## Rh<sub>5</sub>Ta<sub>4</sub>P<sub>5</sub> [I-4], at 4 GPa
HSE results
theoretical minimum vertical band gap: 1.880 eV
hole effective mass (harmonic mean over directions): 0.860 mₑ

## WMoPb<sub>2</sub>O<sub>8</sub> [I-4]
B1WC results
theoretical minimum vertical band gap: 4.309 eV

## Cs2CuAsCl6 [Fm-3m]
HSE results
theoretical minimum vertical band gap: 2.887 eV

## CdPb<sub>4</sub>S<sub>4</sub>Te [I4/m]
sX-LDA results
theoretical minimum vertical band gap: 1.177 eV

## Sr<sub>4</sub>GeSeCl<sub>2</sub> [P2/m]
PBE0 results
theoretical minimum vertical band gap: 1.114 eV
median of the optical transition energies: 4.506 eV

## CdSnMg<sub>2</sub>Se<sub>4</sub> [C2/m], +1.5% biaxial strain in the (010) plane
GW (G0W0 from PBEsol) results
theoretical minimum vertical band gap: 2.082 eV

## In<sub>2</sub>Ge<sub>2</sub>S<sub>7</sub> [Fd-3m], at 8 GPa
r2SCANh results
remark: doubtful: the run may have ended in a false, metastable or unconverged electronic or spin state
theoretical minimum vertical band gap: 0.220 eV

## C<sub>10</sub>H<sub>2</sub>Cl<sub>2</sub>O<sub>2</sub>S<sub>2</sub> [P2<sub>1</sub>/c], at 2 GPa
HSE06+D3(BJ) results
theoretical minimum vertical band gap: 1.240 eV

## NbTaLa<sub>2</sub>O<sub>8</sub> [P-1]
HSE results
theoretical minimum vertical band gap: 5.224 eV

## SnGe<sub>2</sub> [C222<sub>1</sub>]
HSE results
theoretical minimum vertical band gap: 0.608 eV

## SnCdPb<sub>3</sub>S<sub>5</sub> [R3m]
r2SCANh results
theoretical minimum vertical band gap: 0.936 eV

## Si<sub>3</sub>Ge<sub>5</sub> [R3m], -1.5% biaxial strain in the (0001) plane
GW (G0W0 from r2SCAN) results
theoretical minimum vertical band gap: 1.546 eV